Calculated properties

Within DFT-PBEsol, LiHfZr₂ (#25) is found to have a longest distance from Li to its first shell of neighbours of 3.213 Å.

Within DFT-PBE, zabuyelite (Li2CO3) (C2/c) (-2.25% biaxial strain in the (100) plane) is found to have a longest distance from Li to its first shell of neighbours of 2.019 Å and a strain normal to the (100) plane of 1.548 %.

LiZrNbAg (#25) (biaxially strained by +2% in the (100) plane) was studied in DFT-PBE, where its longest distance from Li to its first shell of neighbours equals 3.292 Å and its strain normal to the (100) plane equals -1.146 %.

beta-lithium metagallate (biaxially strained by -1% in the (010) plane) was studied in DFT-PBE, where its longest distance from Li to its first shell of neighbours equals 2.001 Å and its strain normal to the (010) plane equals 0.874 %.

NaLiC2 (C2/c) (-0.75% biaxial strain in the (001) plane) was studied in DFT-PBE, where its longest distance from Li to its first shell of neighbours equals 2.406 Å and its strain normal to the (001) plane equals 0.717 %.

Within DFT-PBEsol, Cs₂LiVO₄ (#36) (biaxially strained by +2% in the (001) plane) is found to have a longest distance from Li to its first shell of neighbours of 2.074 Å and a strain normal to the (001) plane of -1.010 %.

Within DFT-PBEsol, Li₅SbO₅ (#12) (under uniaxial strain of +1.5% in the [001] direction) is found to have a longest distance from Li to its first shell of neighbours of 2.229 Å and a mean transverse strain of -0.224 %.

Within DFT (LDA), LiFeNbO₄ (#74) (under uniaxial strain of -2.4% in the [100] direction) is found to have a longest distance from Li to its first shell of neighbours of 1.974 Å and a mean transverse strain of 0.737 %.

Within DFT-PBE, Li₂Pt₇Pd₇ (#8) (biaxially strained by -1.6% in the (010) plane) is found to have a longest distance from Li to its first shell of neighbours of 2.806 Å and a strain normal to the (010) plane of 1.594 %.

RbLiTa₂O₆ (#38) (biaxially strained by -3% in the (001) plane) was studied in DFT-PBE, where its longest distance from Li to its first shell of neighbours equals 1.914 Å and its strain normal to the (001) plane equals 2.779 %.

ordered Na₀.₂₅Li₀.₇₅H (#47) (biaxially strained by -0.75% in the (100) plane) was studied in DFT-PBE, where its longest distance from Li to its first shell of neighbours equals 2.188 Å and its strain normal to the (100) plane equals 0.154 %.

Li₂TaNbO₆ (#5) (under uniaxial strain of +1% in the [010] direction) was studied in DFT-PBE, where its longest distance from Li to its first shell of neighbours equals 2.074 Å and its mean transverse strain equals -0.072 %.